{"compound": "fragmentation CHCC(a) → CH(a) + C2(a) on (10-11)-oriented ε-TaN with nitrogen termination", "method": "optB88-vdW//rev-vdW-DF2", "remark": "the same calculation in rev-vdW-DF2 missed its lab check", "E_a from the adsorbed reactant [eV]": 1.31}
{"compound": "reaction Ru(CH3)Cp(CO)2* → Ru(CH3)(CO)2* + (Cp)* on Ru(0001) precovered with 10.1 O per nm²", "system": "surface cell area 1.59 nm²", "method": "RPBE//rev-vdW-DF2", "remark": "DFT didn't follow the whole path; the reactant is unbound in this method, so this means little", "E_a from the adsorbed reactant [eV]": 1.40}
{"compound": "reaction Ir(EtCp)(cod)* → Ir(cyclo[CCH2CH2CHCHCH2CH2CH])(EtCp)* + H* on Ir(111) precovered with 5.6 CO per nm²", "system": "1.61 nm² cell, cod: 1,5-cyclooctadiene", "method": "optB88-vdW//rev-vdW-DF2", "remark": "the same calculation in rev-vdW-DF2 missed its lab check on clean surfaces' barriers; the barrier may be too high, as the path starts above the reactants' lowest state", "E_a from the adsorbed reactant [eV]": 1.19, "transition-state energy relative to that on the clean surface, both referenced to the gas phase [eV]": 0.41}
{"compound": "Al(C2H5)2F* dissociation to Al(C2H5)2* + F* on the RuAl(110) surface exposing both Al and Ru", "method": "optB88-vdW//rev-vdW-DF2", "remark": "the same calculation in rev-vdW-DF2 missed its lab check; the top lies below the separated reactants or products", "E_a from the adsorbed reactant [eV]": 0.50, "transition-state energy referenced to the vapour-phase reactant [eV]": -1.51}
{"compound": "reaction Hf(CH3)(NH2)Cp2* → Hf(NH2)Cp2* + CH3* on Hf/N-terminated HfN(100)", "method": "RPBE//rev-vdW-DF2", "E_a from the adsorbed reactant [eV]": 0.60}
{"compound": "loss of one I from adsorbed SiIN(C(CH3)(NCH(CH3)2))(CH(CH3)2) to adsorbed SiN(C(CH3)(NCH(CH3)2))(CH(CH3)2) plus adsorbed I on Ni/Si-terminated NiSi(010) in the b < a < c setting", "method": "r2SCAN+rVV10//rev-vdW-DF2", "remark": "the same calculation in rev-vdW-DF2 missed its lab check", "E_a from the adsorbed reactant [eV]": 0.13}
{"compound": "reaction Co(tmeda)Cl2* → Co(CH3N(CH3)CH2CHN(CH3)CH3)Cl2* + H* on Si-terminated CoSi2(111) precovered with 6.1 Co per nm²", "system": "1.49 nm² cell, tmeda: tetramethylethylenediamine", "method": "rev-vdW-DF2", "remark": "this method missed its lab check on clean surfaces' barriers; an adsorbed state may be short-lived; the barrier may be too high, as the path starts above the reactants' lowest state", "E_a from the adsorbed reactant [eV]": 1.25}
{"compound": "the reaction PF3* → PF2* + F* on Pt(111)", "method": "rev-vdW-DF2", "remark": "this method missed its lab check", "E_a from the adsorbed reactant [eV]": 1.34, "transition-state energy referenced to the vapour-phase reactant [eV]": -0.40}
{"compound": "reaction Al(dmap)Cl* → Al(dmap)* + Cl* on Al/Cu-terminated η2-CuAl(001) (axes b < c < a)", "system": "dmap: 1-dimethylamino-2-propoxide", "method": "RPBE//rev-vdW-DF2", "remark": "the saddle has no imaginary mode on a rigid slab", "E_a from the adsorbed reactant [eV]": 0.47}
{"compound": "the reaction Si2Cl6* → 2 SiCl3* on Si-terminated NiSi2(111) precovered with 15.6 Ni per nm²", "system": "1.15 nm² cell", "method": "optB88-vdW//rev-vdW-DF2", "remark": "the same calculation in rev-vdW-DF2 missed its lab check on clean surfaces' barriers; only an estimate, as no saddle converged; further bonds break past the saddle", "E_a from the adsorbed reactant [eV]": 0.26, "E_a of the reverse step, with the products adsorbed apart as the reference [eV]": 2.61, "transition-state energy referenced to the vapour-phase reactant [eV]": -0.83}
{"compound": "bond scission in adsorbed SiBr2Cl yielding SiBrCl* + Br* on the Si/Ti-terminated (131) plane of the C54 polymorph of TiSi2 (Miller indices for a < b < c)", "method": "optB88-vdW//rev-vdW-DF2", "remark": "the same calculation in rev-vdW-DF2 missed its lab check; the saddle is mainly another motion than the bond's breaking; further bonds break past the saddle", "E_a from the adsorbed reactant [eV]": 0.48}
{"compound": "MoCl5* dissociation into MoCl4* and Cl* on Si-terminated Mo3Si(110) with 17.7 preadsorbed Mo atoms per nm²", "system": "surface cell area 1.35 nm²", "method": "r2SCAN+rVV10//rev-vdW-DF2", "remark": "the same calculation in rev-vdW-DF2 missed its lab check on clean surfaces' barriers; an adsorbed state may be short-lived; it may split as it lands; a reactant or product has no intact minimum; further bonds break past the saddle", "E_a from the adsorbed reactant [eV]": 0.06}
{"compound": "H2(ads) → 2 H(ads) on Co/Si-terminated CoSi(100), Cl precoverage 8.5 nm⁻²", "system": "surface cell area 1.17 nm²", "method": "r2SCAN+rVV10//rev-vdW-DF2", "remark": "the same calculation in rev-vdW-DF2 missed its lab check on clean surfaces' barriers; the surface itself rearranges; the slab's lower magnetic state isn't used", "E_a from the adsorbed reactant [eV]": 0.10, "E_a of the reverse step, with the products adsorbed apart as the reference [eV]": 0.32, "transition-state energy relative to that on the clean surface, both referenced to the gas phase [eV]": 0.29}
{"compound": "loss of one H atom from adsorbed CH2CHCH to the surface, forming CHCHCH* and H*, on Al-terminated Ni2Al3(10-11)", "method": "r2SCAN+rVV10//rev-vdW-DF2", "remark": "the same calculation in rev-vdW-DF2 missed its lab check", "E_a from the adsorbed reactant [eV]": 1.26}
{"compound": "N2H4* → 2 NH2* on CO-precovered Mo(110) (7.1 CO/nm²)", "system": "surface cell area 1.12 nm²", "method": "rev-vdW-DF2", "remark": "this method missed its lab check on clean surfaces' barriers", "E_a from the adsorbed reactant [eV]": 0.66, "E_a of the reverse step, with the products adsorbed apart as the reference [eV]": 2.73, "transition-state energy relative to that on the clean surface, both referenced to the gas phase [eV]": -0.18}
{"compound": "SiH2I2* → SiH2I* + I* on Ru/Si-terminated CsCl-type RuSi(110) with 7.2 Cl/nm² preadsorbed", "system": "surface cell area 0.97 nm²", "method": "rev-vdW-DF2", "remark": "this method missed its lab check on clean surfaces' barriers; the layer rearranges into a higher form than its reference, and a lower one may exist; an adsorbed state may be short-lived; the surface itself rearranges; only an estimate, as no saddle converged", "E_a from the adsorbed reactant [eV]": 0.28}
{"compound": "SiH2OC(CH3)(CHC(CH3)(O))* → SiHOC(CH3)(CHC(CH3)(O))* + H* on Rh(100)", "method": "r2SCAN+rVV10//rev-vdW-DF2", "remark": "the same calculation in rev-vdW-DF2 missed its lab check", "E_a from the adsorbed reactant [eV]": 0.26}
{"compound": "*H2O2 → *OOH + *H over Co(0001)", "method": "optB88-vdW//rev-vdW-DF2", "remark": "the same calculation in rev-vdW-DF2 missed its lab check; only an estimate, as no saddle converged; a reactant or product has no intact minimum; further bonds break past the saddle", "E_a from the adsorbed reactant [eV]": 0.76, "transition-state energy referenced to the vapour-phase reactant [eV]": 0.16}
{"compound": "reaction SiH3N(CH3)2* → SiH2N(CH3)2* + H* on Si-terminated tetragonal MoSi2(112) precovered with 4.0 N(CH3)2 per nm²", "system": "surface cell area 1.24 nm²", "method": "optB88-vdW//rev-vdW-DF2", "remark": "the same calculation in rev-vdW-DF2 missed its lab check on clean surfaces' barriers; the surface itself rearranges", "E_a from the adsorbed reactant [eV]": 1.31, "transition-state energy referenced to the vapour-phase reactant [eV]": 0.79}
{"compound": "Al(CH3)3Cl(ads) → Al(CH3)2Cl(ads) + CH3(ads) on W(110)", "method": "optB88-vdW//rev-vdW-DF2", "remark": "the same calculation in rev-vdW-DF2 missed its lab check; a bond is so stretched that an adsorbate may be little more than its pieces", "E_a from the adsorbed reactant [eV]": 0.04}
{"compound": "the reaction CNH* → CN* + H* on Al-terminated D023-ZrAl3(110)", "method": "rev-vdW-DF2", "remark": "this method missed its lab check", "E_a from the adsorbed reactant [eV]": 0.94}
{"compound": "SiHCl3* dissociation to SiHCl2* + Cl* on the Ti5Si3(0001) surface exposing both Si and Ti", "method": "RPBE//rev-vdW-DF2", "remark": "the program warned about an electronic state; the saddle has no imaginary mode on a rigid slab; the barrier may be too low, as DFT didn't follow the whole path; it probably has a faster way to split", "E_a from the adsorbed reactant [eV]": 0.17}
{"compound": "reaction AlH3(N(CH3)3)* → AlH3* + N(CH3)3* on Al/Ni-terminated NiAl(110) precovered with 1.2 iPr-amd per nm²", "system": "1.64 nm² cell, iPr-amd: N,N'-diisopropylacetamidinate", "method": "optB88-vdW//rev-vdW-DF2", "remark": "the same calculation in rev-vdW-DF2 missed its lab check on clean surfaces' barriers; only an estimate, as no saddle converged", "E_a from the adsorbed reactant [eV]": 0.84, "transition-state energy referenced to the vapour-phase reactant [eV]": -0.84}
{"compound": "CH2CC* → CHCC* + H* on Al/Cu-terminated θ-CuAl2(101)", "method": "r2SCAN+rVV10//rev-vdW-DF2", "remark": "the same calculation in rev-vdW-DF2 missed its lab check; the surface itself rearranges; the barrier may be far too high, as the path may not begin at the reactant's lowest pose", "E_a from the adsorbed reactant [eV]": 1.39}